DFT results

Formula; Case; Functional; Remark; Nearest-neighbour distance from adsorbate Co to surface Co [Å]; Shortest Cl-Co distance (adsorbate Cl, surface Co) [Å]; Adsorbate Co–N bond length [Å]; Maximum C-N bond length within the adsorbate [Å]; C–C bond distance in the adsorbate [Å]; Adsorbate Co–Cl bond length [Å]
Co(tmeda)Cl adsorbed on Co(0001); tmeda: tetramethylethylenediamine; rev-vdW-DF2; "a pose with a barely broken bond is lower; some starts fell apart, so it may be short-lived"; 2.22; 2.36; 2.10; 1.49; 1.52; 2.27